Calculated properties

r2SCAN+U, quasi-harmonic to first order gives LuCuO3 (Pnma) a directionally averaged coefficient of linear thermal expansion α_L at 300 K from r2SCAN+U of 8.8 10⁻⁶/K, an average linear CTE (300–1000 K, r2SCAN+U) of 10.0 10⁻⁶/K, an average Grüneisen parameter at 300 K (r2SCAN+U) of 1.26, a (∂p/∂T)_V (300 K, r2SCAN+U) of 3.72 MPa/K, an α_a(300 K) from r2SCAN+U of 3.4 10⁻⁶/K and a b-axis thermal expansion coefficient at 300 K (r2SCAN+U) of 12.2 10⁻⁶/K.